Calculations on gaseous LaCl3(NHMe2)⁺ (doublet, in loosely held pieces, cation of: trichloro(dimethylamine)lanthanum) with ωB97X-D3(BJ) yield a shortest La-Cl distance of 2.562 Å and a La-N distance of 4.006 Å.
With PBEsol (partly with r²SCAN force constants) + T-matrix and Boltzmann transport, we obtain for Ca on Al's site in α-Al2O3 (space group R-3c) (charge -1, no free-carrier scattering, 1e20 defects/cm³, averaged over directions) (remark: the same calculation in r2SCAN missed its lab check on dopants that give free carriers; the defect's scattering is probably a little low) a lattice thermal conductivity at 300 K (with only the defect's force-constant change) of 30.4 W/(m K).
With r²SCAN+rVV10//rev-vdW-DF2, we obtain for the reaction cyclo[CH(SiCl3)CHCHCHCH]* → cyclo[CH(SiCl2)CHCHCHCH]* + Cl* on Si-terminated CoSi2(111) (remark: not checked against measurements) a reaction energy (each species adsorbed separately) of -1.06 eV.
Calculations on V_O–S complex near the a-HfO2/a-In3GaZn2O8 interface (0.5 Å into the amorphous In3GaZn2O8 from interface 1) with HISS (remark: one site in one model; a lower structure may be missing; includes a wider rearrangement of the stack; not checked against measurements) yield a passivation reaction energy (negative if exothermic) exchanging atoms with orthorhombic S8 (Fermi level at mid-gap of amorphous In3GaZn2O8) of -0.70 eV and a passivation reaction energy (negative if exothermic) from H2S, releasing H2 (Fermi level at mid-gap of amorphous In3GaZn2O8) of -0.20 eV.
Calculations on the reaction [C5H13O2Si]* + Hf(NMe2)4 → NMe2* + [C5H13O2Si]Hf(NMe2)3* (Hf(NMe2)4 = tetrakis(dimethylamido)hafnium) at a full inhibitor layer of trimethoxy(propyl)silane (bound by Si(nPr)(OMe)3 → SiC5H13O2* + CH2O* + ½ H2; 2.0 per nm²) on bare Mo(110) (1.54 nm² cell) with r²SCAN+rVV10 (remark: an unconfirmed saddle) yield a reacting Hf-O distance at the transition state of 2.13 Å, a reacting Hf-N distance at the transition state of 2.53 Å and a reacting N-Mo distance at the transition state of 2.40 Å.
Calculations on the reaction N2(g) → N2* (addition to dangling bonds; one N atom bonds to each site) at two neighbouring atoms of a step's edge (bare Si and bare Si) on 4H-SiC(000-1) with bilayer-height steps and H termination away from the reaction site (2.62 nm² cell) with rev-vdW-DF2//r²SCAN+rVV10 (remark: r2SCAN+rVV10 missed its lab check on barriers; a spin crossing wasn't calculated; a structure isn't fully relaxed; its electronic state is in doubt) yield a transition-state energy (relative to the separated reactants) of 0.00 eV.
Calculations on the Fe_i–Zn_Si center in c-silicon (charge 0, spin 2, about Cs symmetry, nucleus: Si with 3 Si at 2.35 to 2.39 Å, 1 Zn at 2.47 Å and 1 Fe at 2.56 Å, 2.56 Å from the atom with the most spin, mean of 2 alike) with r²SCAN on HSE06 geometries (remark: the isotropic part lacks core polarization) yield an isotropic ²⁹Si hyperfine coupling a of -16.8 MHz and an axial ²⁹Si hyperfine coupling b (A∥ = a + 2b) of -4.45 MHz.
With r²SCAN+rVV10, we obtain for gallium-doped wurtzite Al0.75Sc0.25N (16.7% of cation sites) (stress-free, one quasi-random Al28Sc12Ga8N48 cell) an effective coordination number of N of 3.8 and a mean bond length of N of 1.939 Å.